(011)-oriented FeKO2 surface (Pna21) by r2SCAN+U (remark: may be polar) → surface energy σ 0.98 J/m2
Sc3Ni5Cu7Cd3 (P3m1) by r2SCAN, quasi-harmonic to first order → average linear CTE at room temperature (r2SCAN) 13.3 ppm/K, average linear thermal expansion coefficient from 300 to 1000 K calculated with r2SCAN 13.9 ppm/K, average Grüneisen parameter at room temperature (r2SCAN) 1.87, thermal pressure coefficient αK_T at room temperature calculated with r²SCAN 5.34 MPa/K
CInMg2 (P-3) by DFT (r2SCAN) → net magnetic moment μ 0.00 μB per atom
CrGeTi (Pnma) by PBEsol+DMFT at 600 K with a fixed double counting, paramagnetic → charge gap of the paramagnetic DMFT solution 0.0 eV, DMFT quasiparticle mass enhancement m*/mb 1.60, DMFT electronic specific heat coefficient per formula unit 9.0 mJ/(mol K²), DMFT instantaneous local magnetic moment 2.25 μB, long-lived local magnetic moment (DMFT) 0.80 μB
CMo2Nb3 (P4/nmm), spin-restricted by DFT (r2SCAN) → E_form -0.29 eV/atom
VN2O7 (C2/m) by r2SCAN+U+rVV10 → theoretical E_gap 1.83 eV
Mn3(SCN)2S2 (C2/m) by r2SCAN+rVV10 → mean atomic volume 18.7 Å^3/atom
Sc3N (P-3m1) by DFT (r2SCAN) → E_form -1.08 eV/atom